First-principles data

self-consistent phonons (a learned potential corrected by r2SCAN, on DFT's structure as the potential relaxed it when warm) gives Zr4Cu2In5 (P2/m) (temperature: 300) a minimum static SCPH frequency in the supercell at 300 K with a machine-learned potential corrected to r2SCAN of 21 cm^-1, a lowest static phonon frequency among unit-cell-doubling modes at 300 K from SCPH using an r²SCAN-corrected interatomic potential of 21 cm^-1, a static SCPH frequency of the lowest zone-center optical mode at 300 K using an r2SCAN-corrected MLIP of 51 cm^-1, an anharmonicity measure σ including zero-point motion at 300 K from SCPH with an r2SCAN-corrected potential of 0.22, a SCPH volume V at T = 300 K with an interatomic potential corrected to the r2SCAN level of 20.70 Å3/atom and a SCPH phonon free energy at 300 K using a machine-learned potential corrected to r2SCAN of -40.0 meV per atom.
self-consistent phonons (a learned potential corrected by r2SCAN, on DFT's structure as the potential relaxed it when warm) predicts that Ca3In2O6 (Pbam) (temperature: 300) has a minimum static SCPH frequency in the supercell at 300 K with a machine-learned potential corrected to r2SCAN of 30 cm^-1, a lowest static phonon frequency among unit-cell-doubling modes at 300 K from SCPH using an r²SCAN-corrected interatomic potential of 61 cm^-1, a static SCPH frequency of the lowest zone-center optical mode at 300 K using an r2SCAN-corrected MLIP of 30 cm^-1, an anharmonicity measure σ at 300 K from SCPH with an r2SCAN-corrected potential of 0.243, a SCPH volume V at T = 300 K with an interatomic potential corrected to the r2SCAN level of 13.48 Å3/atom and a SCPH phonon free energy at 300 K using a machine-learned potential corrected to r2SCAN of 26.4 meV per atom.